bare β-Si3N4 (0001) surface, surface Si atom (bonded to 3 N, and to Si of the adsorbate; 0.2 Å below the adsorbate-free surface's top heavy atom) beside reacted Si2H6 (split into SiH2 (on N and Si), H (on Si) and SiH3 (on N and Si)), coverage 0.67 per nm²
functional: r2SCAN ΔSCF on r2SCAN+rVV10 geometries
remark: its lab check passed, but had no case like this; the surface is metastable, as it has a lower form; other products may be lower
Si 2p3/2 binding energy (referenced to the vacuum level of the adsorbate-free surface, calibrated to one measured line): 107.07 eV
Si 2p3/2 relative binding energy (substrate line set to zero): 0.26 eV
Si 2p3/2 initial-state shift vs. the substrate line: 0.47 eV
final-state contribution to the Si 2p3/2 core-level shift relative to the substrate peak: -0.21 eV